Computed values

## Pt(MeCp)Me3 adsorbed on hydroxylated hexagonal La2O3(0001), with 10.0 OH per nm², molecularly adsorbed at 0.83 per nm²
r²SCAN+rVV10 results
remark: one of several forms of this termination; the surface is metastable, as it has a lower form
minimum nonbonded H(ads)···La(surf) distance: 3.13 Å

## gas-phase dissociative ionization e⁻ + Al(dmae) → Al⁺ + dmae + 2 e⁻, dmae: 2-dimethylaminoethoxo
B2GP-PLYP-D3(BJ)//ωB97X-D3(BJ) results
remark: not checked against measurements
thermodynamic energy threshold E_thr at 0 K: 11.26 eV

## GeAsSe in Pnna, interstitial Co
r²SCAN+rVV10 with HSE06 band edges results
remark: a lower state may be missing; a further charge may be stable
highest thermodynamically stable charge state: 2 e
lowest thermodynamically stable charge state: -1 e

## clean (0001) surface of ruthenium, C atom (in C14H16Ru; bonded to 2 H and 2 C; one of 2 alike) of reacted Ru(EtCp)2 (split into C14H16Ru (on Ru) and 2 × H (on Ru)), at a coverage of 0.99/nm²
r²SCAN+rVV10 results
remark: other products may be lower
distance from C to its nearest bonded H neighbour: 1.09 Å
longest C–H bond length: 1.10 Å
lower end of the C–C bond-length range: 1.49 Å
d_max(C–C): 1.53 Å
z coordinate relative to the highest non-hydrogen atom of the slab without adsorbate: 4.5 Å

## polar orthorhombic (Pca21) Hf0.5Zr0.5O2 with Gd on 6.25% of the cation sites and Ta on 6.25% of the cation sites, zero stress, one Hf14Zr14Gd2Ta2O64 special quasirandom structure (SQS)
r²SCAN+rVV10 results
average transverse effective charge Z*_T of Gd: 4.06 e
average transverse effective charge Z*_T of Hf: 5.26 e
average transverse effective charge Z*_T of Zr: 5.35 e
average transverse effective charge Z*_T of Ta: 6.24 e
average transverse effective charge Z*_T of O: -2.64 e

## O-covered Ir(111) (0.25 ML, fcc sites, 2×2), I atom (bonded to Hf, and to 3 Ir of the surface) of intact adsorbed HfI4, at a coverage of 0.98/nm²
r²SCAN ΔSCF on r²SCAN+rVV10 geometries results
remark: not checked against measurements; partly dissociated, with a bond stretched by over 18%; at best metastable, as a reacted form is lower; a bond of the surface opens
I 3d5/2 BE shift (after adding the work function of the surface without adsorbates, reference: I attached to Hf in HfI4 vapor): -0.91 eV
initial-state contribution to the I 3d5/2 core-level shift relative to I bonded to Hf in gas-phase HfI4, with the work function of the adsorbate-free surface added: 1.80 eV
final-state contribution to the I 3d5/2 core-level shift relative to I bonded to Hf in gas-phase HfI4, with the work function of the adsorbate-free surface added: -2.71 eV

## polar Pca2₁ phase of ZrO2 with 6.25 cat.% La and compensating vacancies on 1.56% of O sites, (111) film, in-plane biaxial strain 0%, a single quasi-random Zr30La2O63 configuration
DFT-LDA results
remark: not checked against measurements
⟨ε^S⟩, static relative permittivity: 25.8
κ along the surface normal of the film (static, fixed strain): 26.1
⟨ε_∞⟩: 5.45
low-frequency dielectric constant along [100], the long axis, at constant strain: 22.0
κ along b (static, fixed strain): 27.2
ε_cc(0) at fixed strain, c being the polar axis: 28.3

## monoclinic HfO2 in P21/c, carbon–scandium complex (C(O)–Sc(Hf)), charge +2, at a 3-fold site of O, C1 symmetry, local vibrational mode: the 2nd highest of 2, mainly a stretch of O-C
PBEsol at r²SCAN's lattice results
remark: its lab check passed, but had no case like this; may lie within the host's longitudinal optical band
harmonic vibrational wavenumber: 878 cm⁻¹

## gas-phase reaction SiCl(CH3)3 + cyclo[OSiH2OSiH2] → Si(CH3)3(OSiH2OSiH2Cl), second reactant: a molecular model of a siloxane ring of two Si; surface modeled: silica
transition-state theory with Eckart tunneling on PBE0-D3(BJ)//ωB97X-D3(BJ) results
remark: not checked against measurements
log10 k_HPL at 100 °C (k in cm³/molecule/s): -24.2
log10 k_HPL at 200 °C (k in cm³/molecule/s): -22.2
log10 k_HPL at 300 °C (k in cm³/molecule/s): -20.9
log10 k_HPL at 400 °C (k in cm³/molecule/s): -19.9

## zinc blende GaN with Sc on 16.7% of the cation sites, stress-free, one quasi-random Ga40Sc8N48 cell
r²SCAN+rVV10 results
remark: not checked against measurements
relative energy (wurtzite phase = 0): 27.8 meV per formula unit

## CF3COOH on fluorinated α-Al2O3(0001), bridging F density 15.3 × 10¹⁴ cm⁻², molecularly adsorbed at 0.73 per nm²
r²SCAN+rVV10 results
net Bader charge of the adsorbate: 0.00 e
adsorbate-induced shift of the vacuum level: 0.14 eV

## bare Si(100), with buckled dimers (p(2×2)), F atom (bonded to Si of the surface; F-surface Si 1.58 Å; one of 2 alike) of reacted NF3 (split into N (on Si) and 3 × F (on Si)), coverage 0.85 per nm²
PBEsol ΔSCF on r²SCAN+rVV10 geometries results
remark: other products may be lower
F 1s XPS binding energy referred to the vacuum level of the surface before adsorption and calibrated to a single measured peak: 691.17 eV

## TiHCpCl2 adsorbed on Al-terminated γ-TiAl(110)
rev-vdW-DF2 results
net Bader charge of the adsorbate: -1.54 e
work function change upon adsorption at one adsorbate per 1.37 nm²: -0.25 eV
highest harmonic wavenumber of the adsorbate: 3159 cm⁻¹

## oxygen vacancy near the interface between nitrided SiO2 and the polar faces of 4H-SiC, 0.4 Å into the amorphous SiO2 from interface 1, the Si face, (0001), of 4H-SiC against nitrided SiO2, total charge 0, reaction: Si-Si + H2O → Si-OH + H-Si
RPBE + transition-state theory with a kT/h prefactor results
remark: one path at one site in one model; may include a change elsewhere in the stack; an end point may not be fully relaxed; not checked against measurements
log₁₀ of the forward reaction rate (s⁻¹) including zero-point energy at 125 °C: -0.1
log₁₀ of the forward reaction rate (s⁻¹) including zero-point energy at 400 °C: 5.4
log10 of the backward rate constant in s⁻¹, including ZPE correction, at 125 °C: -7.6
log10 of the backward rate constant in s⁻¹, including ZPE correction, at 400 °C: 1.0

## gaseous Nb(OH)3, name: trihydroxoniobium
CCSD(T)//ωB97X-D3(BJ) results
remark: not checked against measurements; a ground state's spin is unsure
VIE: 6.40 eV
adiabatic ionisation energy: 6.35 eV

## amorphous HfO2 on amorphous SiO2 (model 2), mean line of the regular O atoms inside the amorphous SiO2 in a stack
HSE06 ΔSCF results
remark: one small model of the interface; includes this model's interface dipole
O 1s core-electron binding energy (CEBE) relative to E_v of amorphous HfO2, after one-point calibration to experiment: 529.39 eV